First-principles data

layer of atomic F on the Si-terminated CoSi2(111) surface, 10.1 F atoms per nm²
functional: r2SCAN+rVV10 on rescaled rev-vdW-DF2 geometries
remark: the same calculation in rev-vdW-DF2 missed its lab check on pure metals; the thin clean slab is slightly more stable with its upper planes slid
mean adsorption energy per F atom (F taken from gaseous HF minus ½ H2, negative if exothermic): -1.30 eV